Calculated properties

## monoclinic C₁₂H₈AgN₅O₃ [C2, monoclinic], at 4.5 GPa
r2SCAN+D3(BJ) results
cell parameter a: 26.28 Å
lattice parameter b: 6.078 Å
lattice constant c: 3.290 Å
density ρ: 2.412 g/cc
average distance from each atom to its closest neighbor: 1.190 Å
shortest H–neighbor distance in the first coordination shell: 1.075 Å